When near-interfacial V_O defect containing 2 added H atoms, a-HfO2 on a-In2O3 (d_int = 1.3 Å (in a-In2O3, from interface #1)) is calculated with DFT-r2SCAN (remark: one site in one model; a nearby site is lower; a lower state of another sort isn't counted; a lower structure may be missing; not checked against measurements), the binding energy of 2 H relative to free atoms (positive = bound), in charge state +2 before and after is 4.71 eV.
When near-interfacial V_O defect containing 2 added H atoms, a-HfO2 on a-InGaZn4O7 (d_int = 0.6 Å (in a-InGaZn4O7, from interface #1)) is calculated with DFT-HSE06 (remark: one site in one model; a nearby site is lower; a lower state of another sort isn't counted; includes a wider rearrangement of the stack; a lower structure may be missing; not checked against measurements), the binding energy of 2 H relative to free atoms (positive = bound), in charge state +2 before and after is 5.18 eV and the total energy gain from adding 2 free H atoms, with the Fermi level at the bottom of the conduction band of amorphous InGaZn4O7 is 5.18 eV.
We ran HISS on a near-interface O vacancy with 2 incorporated H atoms in an amorphous Al2O3/bixbyite In2O3(001) stack (d_int = 5.2 Å (in a-Al2O3, from interface #1)) (remark: one site in one model; the defect moves or rebonds away from this site; not checked against measurements) and found that its binding energy (positive if bound) relative to 2 free H atoms (Fermi level at the CBM of bixbyite In2O3) is 5.71 eV.
We ran DFT-HSE06 on near-interfacial V_O defect containing 2 added H atoms, a-HfO2 on a-InGa3Zn2O8 (d_int = 2.0 Å (in a-HfO2, from interface #1)) (remark: one site in one model; includes a wider rearrangement of the stack; a lower structure may be missing; the passivant doesn't stay bonded at the defect; not checked against measurements) and found that its energy required to remove 2 H as free atoms, with EF at the VBM of amorphous InGa3Zn2O8 is 11.24 eV, its passivation energy gain relative to 2 free H atoms (positive = bound), for a midgap Fermi level in a-InGa3Zn2O8 is 8.38 eV and its total energy gain from adding 2 free H atoms, with the Fermi level at the bottom of the conduction band of amorphous InGa3Zn2O8 is 5.52 eV.
We ran DFT-r2SCAN on an O vacancy with added 2 H near the interface of amorphous SiO2 on amorphous InGaZnO4 (model 2) (1.2 Å into the amorphous InGaZnO4 from interface 1) (remark: one site in one model; the defect moves or rebonds away from this site; a nearby site is lower; a lower structure may be missing; the passivant doesn't stay bonded at the defect; includes a wider rearrangement of the stack; not checked against measurements) and found that its binding energy of 2 H relative to free atoms (positive = bound), in charge state +2 before and after is 5.42 eV.
When near-interfacial V_O defect containing 2 added H atoms, a-Al2O3 on a-InGa3Zn2O8 (d_int = 0.7 Å (in a-Al2O3, from interface #1)) is calculated with HISS (remark: one site in one model; a lower structure may be missing; the passivant doesn't stay bonded at the defect; includes a wider rearrangement of the stack; an unsure charge correction; not checked against measurements), the energy required to remove 2 H as free atoms, with EF at the VBM of amorphous InGa3Zn2O8 is 12.63 eV, the passivation energy gain relative to 2 free H atoms (positive = bound), for a midgap Fermi level in a-InGa3Zn2O8 is 8.82 eV and the total energy gain from adding 2 free H atoms, with the Fermi level at the bottom of the conduction band of amorphous InGa3Zn2O8 is 5.01 eV.
When near-interfacial V_O defect containing 2 added H atoms, a-Al2O3 on a-SiO2 (d_int = 1.2 Å (in a-Al2O3, from interface #1)) is calculated with HISS (remark: one site in one model; a nearby site is lower; a lower state of another sort isn't counted; includes a wider rearrangement of the stack; a lower structure may be missing; the passivant doesn't stay bonded at the defect; an unsure charge correction; not checked against measurements), the energy required to remove 2 H as free atoms, with EF at the VBM of amorphous Al2O3 is 11.08 eV.
We ran DFT-r2SCAN on near-interfacial V_O defect containing 2 added H atoms, a-Al2O3 on a-InGaZn4O7 (d_int = 0.4 Å (in a-Al2O3, from interface #2)) (remark: one site in one model; includes a wider rearrangement of the stack; not checked against measurements) and found that its binding energy of 2 H relative to free atoms (positive = bound), in charge state 0 before and after is 4.87 eV.
When an In vacancy with added 2 H near the interface of amorphous Al2O3 on amorphous In3GaZn2O8 (2.3 Å into the amorphous In3GaZn2O8 from interface 1) is calculated with DFT-r2SCAN (remark: one site in one model; the defect moves or rebonds away from this site; not checked against measurements), the binding energy of 2 H relative to free atoms (positive = bound), in charge state +1 before and after is 9.54 eV.
When near-interfacial V_O defect containing 2 added H atoms, a-HfO2 on a-In3GaZn2O8 (d_int = 0.5 Å (in a-In3GaZn2O8, from interface #1)) is calculated with DFT-r2SCAN (remark: one site in one model; a lower structure may be missing; the passivant doesn't stay bonded at the defect; a nearby site is lower; a lower state of another sort isn't counted; includes a wider rearrangement of the stack; not checked against measurements), the energy required to remove 2 H as free atoms, with EF at the VBM of amorphous In3GaZn2O8 is 6.98 eV.
When near-interfacial V_O defect containing 2 added H atoms, a-Al2O3 on a-InGaZnO4 (d_int = 0.4 Å (in a-Al2O3, from interface #2)) is calculated with DFT-r2SCAN (remark: one site in one model; includes a wider rearrangement of the stack; an unsure charge correction; a lower structure may be missing; not checked against measurements), the binding energy of 2 H relative to free atoms (positive = bound), in charge state +2 before and after is 5.07 eV.
We ran DFT-HSE06 on an O vacancy with added 2 H near the interface of Al2O3 on Si(001) (0.2 Å into the amorphous Al2O3 from interface 1, the upper (001) face of Si against Al2O3) (remark: one site in one model; the passivant doesn't stay bonded at the defect; includes a wider rearrangement of the stack; its depth differs with its charge; not checked against measurements) and found that its binding energy (positive if bound) relative to 2 free H atoms (Fermi level at the VBM of Si) is 5.25 eV.
We ran DFT-r2SCAN on an O vacancy with added 2 H near the interface of amorphous Al2O3 on β-Ga2O3(-201) (d_int = 1.1 Å (in a-Al2O3, from interface #1)) (remark: one site in one model; a lower structure may be missing; includes a wider rearrangement of the stack; not checked against measurements) and found that its binding energy of 2 H relative to free atoms (positive = bound), in charge state +2 before and after is 5.27 eV and its binding energy (positive if bound) relative to 2 free H atoms (Fermi level at mid-gap of β-Ga2O3) is 5.27 eV.
We ran DFT-HSE06 on near-interfacial V_O defect containing 2 added H atoms, a-HfO2 on a-InGaZnO4 (d_int = 5.7 Å (in a-HfO2, from interface #1)) (remark: one site in one model; a lower structure may be missing; the passivant doesn't stay bonded at the defect; includes a wider rearrangement of the stack; not checked against measurements) and found that its energy required to remove 2 H as free atoms, with EF at the VBM of amorphous InGaZnO4 is 11.34 eV, its passivation energy gain relative to 2 free H atoms (positive = bound), for a midgap Fermi level in a-InGaZnO4 is 8.71 eV and its total energy gain from adding 2 free H atoms, with the Fermi level at the bottom of the conduction band of amorphous InGaZnO4 is 6.09 eV.
When a Si vacancy with added 2 H near the interface of Si3N4 on Si(001) (distance from interface 1 into the Si: 3.8 Å) is calculated with DFT-HSE06 (remark: one site in one model; the defect moves or rebonds away from this site; includes a wider rearrangement of the stack; the carrier is trapped on other atoms nearby; not checked against measurements), the binding energy of 2 H relative to free atoms (positive = bound), in charge state -1 before and after is 5.39 eV.
When an O vacancy with added 2 H near the interface of Si4O5N2 on Si(001) (d_int = 0.3 Å (in a-Si4O5N2, from interface #1)) is calculated with DFT-r2SCAN (remark: one site in one model; not checked against measurements), the binding energy of 2 H relative to free atoms (positive = bound), in charge state 0 before and after is 5.23 eV, the binding energy (positive if bound) relative to 2 free H atoms (Fermi level at the VBM of Si) is 5.23 eV, the binding energy (positive if bound) relative to 2 free H atoms (Fermi level at mid-gap of Si) is 5.23 eV and the binding energy (positive if bound) relative to 2 free H atoms (Fermi level at the CBM of Si) is 5.23 eV.
We ran HISS on an O vacancy with added 2 H near the interface of orthorhombic Hf0.5Zr0.5O2(100) on amorphous SiO2 (at a depth of 0.7 Å in orthorhombic Hf0.5Zr0.5O2, measured from interface 1) (remark: one site in one model; the passivant doesn't stay bonded at the defect; its depth differs with its charge; not checked against measurements) and found that its binding energy (positive if bound) relative to 2 free H atoms (Fermi level at the VBM of orthorhombic Hf0.5Zr0.5O2) is 11.76 eV and its binding energy (positive if bound) relative to 2 free H atoms (Fermi level at mid-gap of orthorhombic Hf0.5Zr0.5O2) is 5.31 eV.
When a Si vacancy with added 2 H near the interface of SiO2 on 4H-SiC(11-20) (2.3 Å into the 4H-SiC from interface 1) is calculated with HISS (remark: one site in one model; the defect moves or rebonds away from this site; not checked against measurements), the binding energy of 2 H relative to free atoms (positive = bound), in charge state -1 before and after is 8.38 eV.